Calculated properties

bare Mo(110) surface, surface Mo atom (bonded to 10 Mo, and to Si of the adsorbate; 0.1 Å above the adsorbate-free surface's top heavy atom) beside reacted SiMe3(NMe2) (split into C4H12NSi (on Mo) and CH3 (on Mo)), coverage 0.89 per nm² by r2SCAN+rVV10 (remark: other products may be lower) -> shortest bond length Mo-Mo 2.68 Å, longest bond length Mo-Mo 3.17 Å, bond length Mo-Si (to the adsorbate) 2.77 Å